Calculated properties

DFT (r2SCAN) gives Ag4 F7 In1 (space group P1̄) an elastic constant (C45) of -1.1 GPa, an elastic constant (C46) of -2.1 GPa and an elastic constant (C56) of 1.7 GPa.
DFT (r2SCAN) predicts that B2 Cr1 O6 (space group Ibam) has a mean Bader basin volume (Cr) of 6.9 Å³, a mean Bader basin volume (B) of 1.2 Å³ and a mean Bader basin volume (O) of 14.3 Å³.